DFT results

When a neutral Al interstitial in Ag3Al4 in R3 (28-atom cell) is calculated with r2SCAN meta-GGA, the largest displacement of a host atom is 2.063 Å.
When a neutral Sb self-interstitial in InGa7PSb7 in Cm (calculated in a cell of 32 atoms) is calculated with r2SCAN meta-GGA, the largest displacement of a host atom is 1.860 Å.
We ran r2SCAN meta-GGA on neutral O in an interstitial position in Pd3Ni3GeSi5 in P4mm (calculated in a cell of 48 atoms) and found that its largest displacement of a host atom is 0.520 Å.
We ran r2SCAN meta-GGA on a neutral missing S atom (site 1 of 3) in NaAlP2S6 in Fdd2 (calculated in a cell of 40 atoms) and found that its largest displacement of a host atom is 0.429 Å.
We ran HSE06 hybrid DFT on a neutral O self-interstitial in CaMg3O4 in Pmmm (calculated in a cell of 32 atoms) and found that its largest displacement of a host atom is 0.686 Å.
When neutral H in an interstitial position in MgAgF4 in P21/c (calculated in a cell of 24 atoms) is calculated with DFT (PBEsol), the largest displacement of a host atom is 0.472 Å.
We ran r2SCAN meta-GGA on a neutral Kr interstitial in MgY2Pd3Al4 in P-4m2 (30-atom cell) and found that its largest displacement of a host atom is 1.719 Å.
We ran DFT (PBEsol) on a neutral Cr interstitial in KCrC4H4O10 in C2/m (40-atom cell) and found that its largest displacement of a host atom is 0.768 Å.